DFT results

compound  symmetry  system  functional  result
CoSi2 (cobalt disilicide)  Fm-3m, cubic  isolated 1.24 nm thick (100) slab, 9 atomic layers thick, Si-terminated top and bottom, top side covered with 7.1 ordered H adatoms per nm², current in the [011] direction at 300 K, site-projected within atomic spheres  DFT-r2SCAN  relative contribution of adsorbed hydrogen to the ballistic conductance 0.2 %; fraction of the ballistic conductance carried by layer 1 from the top (Si) 7.9 %; fraction of the ballistic conductance carried by layer 2 from the top (Co) 18.0 %; fraction of the ballistic conductance carried by layer 3 from the top (Si) 4.2 %; fraction of the ballistic conductance carried by layer 4 from the top (Co) 14.5 %; fraction of the ballistic conductance carried by layer 5 from the top (Si) 4.1 %
Cu (copper)  Fm-3m, cubic  isolated 3.1 nm thick (111) slab, decomposed using atomic-sphere projections, conduction along [10-1] at 300 K, film of 15 atomic planes  DFT-r2SCAN  proportion of the total ballistic conductance G_bal in atomic plane 1, counting from the top 6.9 %; proportion of the total ballistic conductance G_bal in atomic plane 2, counting from the top 6.5 %; proportion of the total ballistic conductance G_bal in atomic plane 3, counting from the top 6.7 %; proportion of the total ballistic conductance G_bal in atomic plane 4, counting from the top 6.6 %; proportion of the total ballistic conductance G_bal in atomic plane 5, counting from the top 6.7 %; proportion of the total ballistic conductance G_bal in atomic plane 6, counting from the top 6.7 %